Simulation summary

Within diffusion Monte Carlo on cohesion (with LDA's fixed nodes), PbFCl-type barium chlorofluoride is found to have an atomisation energy per atom calculated with diffusion QMC of 5.06 eV per atom.
Within diffusion Monte Carlo on cohesion (with LDA's fixed nodes), BaBeMgP2 (space group P3m1) is found to have an atomisation energy per atom calculated with diffusion QMC of 3.50 eV per atom.
Within diffusion Monte Carlo on cohesion (with LDA's fixed nodes), Ca3NSb (space group Pm-3m) is found to have an atomisation energy per atom calculated with diffusion QMC of 3.83 eV per atom.
Sb2O5 (space group C2/c) was studied in diffusion Monte Carlo on cohesion (with LDA's fixed nodes), where its atomisation energy per atom calculated with diffusion QMC equals 4.26 eV per atom. Measurements on Sb2O5 (C2/c) find a cohesive energy of 4.2 eV per atom.
KIO4 (potassium metaperiodate) (space group P2/c) was studied in diffusion Monte Carlo on cohesion (with LDA's fixed nodes), where its atomisation energy per atom calculated with diffusion QMC equals 2.82 eV per atom.
NaHF2 (space group R-3m) was studied in diffusion Monte Carlo on cohesion (with LDA's fixed nodes), where its atomisation energy per atom calculated with diffusion QMC equals 3.71 eV per atom.
CsK2Sb (space group Fm-3m) was studied in diffusion Monte Carlo on cohesion (with LDA's fixed nodes), where its atomisation energy per atom calculated with diffusion QMC equals 1.84 eV per atom.
Within diffusion Monte Carlo on cohesion (with LDA's fixed nodes), rock-salt SrO (space group Fm-3m) is found to have an atomisation energy per atom calculated with diffusion QMC of 5.18 eV per atom. In experiments on it, the cohesive energy is 5.2 eV per atom (atomization enthalpy at 298 K, from measured heats, thermochemical cycle).